First-principles data

- fivefold-coordinated site on the α-AlF$_3$ (01$\bar{1}$2) surface, ligand transfer F* + SiCl4 → Cl* + SiFCl3, which hands Cl to a top Al atom (originally bonded to 5 F), 1.92 nm² surface cell: r²SCAN+rVV10 (remark: the ligand ends on another atom) Cl-Al distance in the product between the atoms that were meant to bond 3.82 Å